Calculations on an interstitial H atom adjacent to an O monovacancy in m-ZrO$_{2}$ (net charge +1, oxygen site of coordination number 3, defect symmetry C1) with RPBE at r2SCAN's lattice (remark: the H fills the vacancy) yield an interatomic distance d_H–Zr from the defect H, averaged over 3 adjacent Zr atoms of 2.163 angstrom.

With r2SCAN+rVV10, we obtain for a (001)-oriented ferroelectric PbTiO$_{3}$ film (P4mm) sandwiched between short-circuited VN(001) electrodes (17 cation planes thick, ending in TiO2, rock-salt VN strained to fit the film, abrupt single-domain model, planes counted from the interface that the polarization points away from) (remark: not checked against measurements; the electrode is strained by up to 5.3%) a DOS(E$_{F}$) of cation plane 7 of 0.023 per eV per cation, a DOS(E$_{F}$) of cation plane 8 of 0.00094 per eV per cation, a DOS(E$_{F}$) of cation plane 9 of 0.095 per eV per cation, a DOS(E$_{F}$) of cation plane 10 of 0.0024 per eV per cation, a DOS(E$_{F}$) of cation plane 11 of 0.25 per eV per cation and a DOS(E$_{F}$) of cation plane 12 of 0.0043 per eV per cation.